Computed values

formula	symmetry	functional	net spin moment [Bohr magnetons per atom]
NaP4N7	C2/c, No. 15	DFT (r2SCAN)	0.00
La2BiO2	I4/mmm	DFT (r2SCAN)	0.00
intermetallic Ni5Ir3	Cmmm, No. 65	DFT-PBEsol	0.00
intermetallic Sc3MgCo2	P4/mmm, No. 123	DFT (r2SCAN)	0.18